{"formula": "C12H16Cl4N2O6Pt", "sg": "P-1", "case": "at 4 GPa", "xc": "r2SCAN+D3(BJ)", "longest C–neighbour distance in the first coordination sphere [Å]": 1.477, "volume change [%]": -14.81}
{"formula": "C", "sg": "C2/m", "case": "+0.5% uniaxial strain along [100]", "xc": "r²SCAN", "longest C–neighbour distance in the first coordination sphere [Å]": 1.591, "average transverse strain [%]": -0.028}
{"formula": "C12H20CoN2O12", "sg": "C2/m", "case": "at 1.5 gigapascals", "xc": "rVV10", "longest C–neighbour distance in the first coordination sphere [Å]": 1.503, "volume change [%]": -6.445}
{"formula": "C6H16B2Cl4N2", "sg": "P-1", "case": "(001) biaxial strain, ε = +1.5%", "xc": "HSE06+D3", "longest C–neighbour distance in the first coordination sphere [Å]": 1.091}
{"formula": "aluminum tetraoxycarbide (Al4CO4)", "sg": "Cmc2_1", "xc": "HSE06", "longest C–neighbour distance in the first coordination sphere [Å]": 1.954}
{"formula": "C20H14S2", "sg": "P2_1/c", "case": "at 3 gigapascals", "xc": "HSE06+D3", "longest C–neighbour distance in the first coordination sphere [Å]": 1.477, "volume change [%]": -14.80}
{"formula": "Ca2Fe2Pb2C", "sg": "C2/m", "case": "-4.5% biaxial strain in the (001) plane", "xc": "r²SCAN", "longest C–neighbour distance in the first coordination sphere [Å]": 1.745, "perpendicular strain ε_⊥ along the (001) normal [%]": 4.843}
{"formula": "C12H12N2Te2", "sg": "P-1", "case": "at 2 gigapascals", "xc": "r2SCAN+D3(BJ)", "longest C–neighbour distance in the first coordination sphere [Å]": 1.487, "volume change [%]": -11.30}
{"formula": "C4H9NO2Se", "sg": "P-1", "case": "at 1.5 gigapascals", "xc": "r2SCAN+D3(BJ)", "longest C–neighbour distance in the first coordination sphere [Å]": 1.256, "volume change [%]": -5.895}
{"formula": "Sn3SiC", "sg": "Ima2", "case": "at 2 gigapascals", "xc": "r²SCAN", "longest C–neighbour distance in the first coordination sphere [Å]": 1.667, "volume change [%]": -2.421}
{"formula": "C8O4Se2", "sg": "Pnnm", "case": "at 2 gigapascals", "xc": "r2SCAN+D3(BJ)", "longest C–neighbour distance in the first coordination sphere [Å]": 1.493, "volume change [%]": -9.867}
{"formula": "C6H7FO3", "sg": "P1", "case": "at 4 gigapascals", "xc": "HSE06+D3", "longest C–neighbour distance in the first coordination sphere [Å]": 1.086, "volume change [%]": -14.44}
{"formula": "C10H8I2N2Pt", "sg": "C2/c", "case": "at 1.5 gigapascals", "xc": "HSE06+D3", "longest C–neighbour distance in the first coordination sphere [Å]": 1.453, "volume change [%]": -9.556}
{"formula": "C8O4Te2", "sg": "Pnnm", "xc": "HSE06+D3", "longest C–neighbour distance in the first coordination sphere [Å]": 1.490}
{"formula": "C8H7BrO2", "sg": "P-1", "case": "at 2 GPa", "xc": "r2SCAN+D3(BJ)", "longest C–neighbour distance in the first coordination sphere [Å]": 1.462, "volume change [%]": -11.00}
{"formula": "C4N5Se3", "sg": "P-1", "case": "(001) biaxial strain, ε = -2%", "xc": "r2SCAN+D3(BJ)", "longest C–neighbour distance in the first coordination sphere [Å]": 1.464, "perpendicular strain ε_⊥ along the (001) normal [%]": 1.192}